tetragonal AgCd2GaS4 in I-42m, tetragonal
functional: DFT-r2SCAN
powder SHG coefficient: 11.0 pm/V
largest second-harmonic generation d coefficient for all-parallel polarisations: 15.0 pm/V
Miller coefficient: 0.099 pm/V

tetragonal BaZnBi2 in I4/mmm, tetragonal, hole-type charge carriers
functional: r2SCAN+SOC
remark: The undoped crystal's own electrons and holes change the coefficient by 10 μV/K or more up to 10²⁰ per cm³ at 300 K, up to 10²¹ at 600 K and up to 10²¹ at 900 K, and the second set's often at heavier doping and lower temperature too. Those values, of which some even have their sign reversed, hang on the overlap, and on giving electrons and holes the same relaxation time. r2SCAN can close a real gap. HSE06 gives these bands no gap
maximum power factor per unit relaxation time (PF/τ) at 300 K: 16 ×10¹⁰ W/(m K² s)
maximum power factor per unit relaxation time (PF/τ) at 600 K: 24 ×10¹⁰ W/(m K² s)
maximum power factor per unit relaxation time (PF/τ) at 900 K: 15 ×10¹⁰ W/(m K² s)

NiAs-type TiAs
functional: DFT-r2SCAN
rms atomic displacement of titanium per Cartesian direction at 0 K: 0.043 Å
rms atomic displacement of arsenic per Cartesian direction at 0 K: 0.037 Å

rhombohedral Ba2Sr(PO4)2 in R-3m, rhombohedral, conduction electrons
functional: r2SCAN+SOC
maximum power factor per unit relaxation time (PF/τ) at 300 K: 13 ×10¹⁰ W/(m K² s)
maximum power factor per unit relaxation time (PF/τ) at 600 K: 31 ×10¹⁰ W/(m K² s)
maximum power factor per unit relaxation time (PF/τ) at 900 K: 51 ×10¹⁰ W/(m K² s)

Ca2SnO4 in Imma
functional: DFT-r2SCAN
rms atomic displacement of calcium per Cartesian direction at 0 K: 0.046 Å
rms atomic displacement of tin per Cartesian direction at 0 K: 0.031 Å
rms atomic displacement of oxygen per Cartesian direction at 0 K: 0.055 Å

RbSc5Te8 in C2/m
functional: r2SCAN+rVV10
average on-site force constant of Rb: 11 N/m
average on-site force constant of Sc: 102 N/m
average on-site force constant of Te: 88 N/m

orthorhombic Y3O4Cl in Cmcm, orthorhombic
functional: DFT-r2SCAN
maximum phonon frequency: 660 cm⁻¹
maximum longitudinal phonon frequency at the Gamma point: 647 cm⁻¹
phonon band center: 298 cm⁻¹
first-moment Debye temperature: 571 K
maximum phonon gap: 0 cm⁻¹
ZPVE: 55.3 meV atom⁻¹

ThSi in Pnma
functional: PBEsol+SOC
T_c assuming an effective Coulomb repulsion μ* of 0.10: 1.0 K
T_c assuming an effective Coulomb repulsion μ* of 0.16: 0.20 K

triclinic V9Se8 in P1, triclinic
functional: DFT-r2SCAN
energy above the convex hull: 97 meV atom⁻¹
cohesive energy (E_coh): 4.56 eV atom⁻¹
mass density: 5.65 g cm⁻³

SrMgSn in Pnma, holes
functional: r2SCAN+SOC
remark: The undoped crystal's own electrons and holes change the coefficient by 10 μV/K or more up to 10¹⁹ per cm³ at 300 K, up to 10²⁰ at 600 K and up to 10²⁰ at 900 K, and the second set's often at heavier doping and lower temperature too. Those values, of which some even have their sign reversed, hang on the overlap, and on giving electrons and holes the same relaxation time. r2SCAN can close a real gap. HSE06 gives these bands no gap
thermoelectric power (TEP) at 600 K with doping of 1e+18 per cubic centimetre: -43 μV K⁻¹
thermoelectric power (TEP) at 600 K with doping of 1e+19 per cubic centimetre: -28 μV K⁻¹
thermoelectric power (TEP) at 600 K with doping of 1e+20 per cubic centimetre: 76 μV K⁻¹
thermoelectric power (TEP) at 600 K with doping of 1e+21 per cubic centimetre: 47 μV K⁻¹

rhombohedral Sr4TeS3 in R-3m, rhombohedral, T = 300 K
functional: r2SCAN+rVV10
phononic part of the thermal conductivity for heat flow along the crystallographic a axis: 5.1 W/m-K
lattice thermal conductivity κ_l in the b direction: 5.1 W/m-K
phonon thermal conductivity parallel to c: 4.8 W/m-K

majindeite (Mg2Mo3O8), hole-type charge carriers
functional: r2SCAN+U+SOC
remark: The holes are so heavy that they may hop rather than move in bands, which the calculation assumes
thermoelectric power (TEP) at 900 K with doping of 1e+18 per cubic centimetre: 866 μV K⁻¹
thermoelectric power (TEP) at 900 K with doping of 1e+19 per cubic centimetre: 668 μV K⁻¹
thermoelectric power (TEP) at 900 K with doping of 1e+20 per cubic centimetre: 470 μV K⁻¹
thermoelectric power (TEP) at 900 K with doping of 1e+21 per cubic centimetre: 269 μV K⁻¹

trigonal CaMnTeO6 in P-31c, trigonal
functional: r2SCAN+U and HSE06
ε(0): 10.4

tetragonal Ag2GaAlO4 in I-4, tetragonal
functional: r2SCAN+SOC
remark: The undoped crystal's own electrons and holes change the coefficient by 10 μV/K or more up to 10¹⁸ per cm³ at 600 K and up to 10¹⁹ at 900 K, and the second set's often at heavier doping and lower temperature too. Those values, of which some even have their sign reversed, hang on the gap, and on giving electrons and holes the same relaxation time. r2SCAN usually makes a gap too narrow. HSE06 gives these bands a gap of 1.95 eV
electrical conductivity per relaxation time σ/τ of the undoped material at 600 K: 0.0071 ×10¹⁸ per Ω m s
electrical conductivity per relaxation time σ/τ of the undoped material at 900 K: 0.16 ×10¹⁸ per Ω m s

MnSnO4 in Cmmm, at 600 K
functional: r2SCAN+U
lattice component of thermal conductivity (κ_l): 17 W/m-K
monoisotopic lattice thermal conductivity: 17 W/m-K
phonon thermal conductivity for a grain size of 100 nm: 12 W/m-K
lattice contribution to the thermal diffusivity: 4.9 mm²/s
ρc_v: 3.53 MJ/(m³ K)
C_v-weighted anharmonic phonon linewidth as % of frequency: 1.9

rhombohedral Bi3Mg2Sb3O14 in R-3m, rhombohedral, conduction electrons
functional: r2SCAN+SOC
maximum power factor per unit relaxation time (PF/τ) at 300 K: 6.9 ×10¹⁰ W/(m K² s)
maximum power factor per unit relaxation time (PF/τ) at 600 K: 15 ×10¹⁰ W/(m K² s)
maximum power factor per unit relaxation time (PF/τ) at 900 K: 20 ×10¹⁰ W/(m K² s)

CdAlSbTe in R3m, electrons
functional: r2SCAN+SOC
maximum power factor per unit relaxation time (PF/τ) at 300 K: 13 ×10¹⁰ W/(m K² s)
maximum power factor per unit relaxation time (PF/τ) at 600 K: 51 ×10¹⁰ W/(m K² s)
maximum power factor per unit relaxation time (PF/τ) at 900 K: 100 ×10¹⁰ W/(m K² s)

orthorhombic In4SeS5 in Pmmn, orthorhombic
functional: r2SCAN+rVV10
d_NN(In–S): 2.47 Å
d_NN(In–Se): 2.58 Å

rock-salt YSb in Fm-3m, cubic
functional: DFT-r2SCAN
phonon energy at which the cumulative resistivity at 77 K reaches 50% of its total: 19 meV

monoclinic GaSi3C3N in Pm, monoclinic
functional: DFT-r2SCAN
ω_LO,max: 972 cm⁻¹

nalipoite (NaLi2PO4)
functional: DFT-r2SCAN
energy above the convex hull: 0.0 meV atom⁻¹
cohesive energy (E_coh): 4.90 eV atom⁻¹
mass density: 2.62 g cm⁻³
expt.: density 2.58 g/cm³ (nalipoite, single crystal)

trigonal InCrTeO6 in P-31c, trigonal, T = 600 K
functional: r2SCAN+U
a-axis lattice thermal conductivity of a single 100 nm grain: 5.6 W/m-K
intragrain lattice thermal conductivity along b for a grain size of 100 nm: 5.6 W/m-K
lattice thermal conductivity κ_L of an individual 100 nm crystallite along the c axis: 4.8 W/m-K

orthorhombic NaBaAlS3 in Pnma, orthorhombic, T = 300 K
functional: DFT-r2SCAN
phononic part of the thermal conductivity for heat flow along the crystallographic a axis: 0.57 W/m-K
lattice thermal conductivity κ_l in the b direction: 0.72 W/m-K
phonon thermal conductivity parallel to c: 0.59 W/m-K

monoclinic Cu2IrO5 in C2/c, monoclinic
functional: DFT-r2SCAN
vibrational Helmholtz energy A_vib at 50 K: 66 meV atom⁻¹
vibrational Helmholtz energy A_vib at 100 K: 64 meV atom⁻¹
vibrational Helmholtz energy A_vib at 200 K: 56 meV atom⁻¹
vibrational Helmholtz energy A_vib at 298 K: 40 meV atom⁻¹
vibrational Helmholtz energy A_vib at 600 K: -45 meV atom⁻¹
vibrational Helmholtz energy A_vib at 1000 K: -213 meV atom⁻¹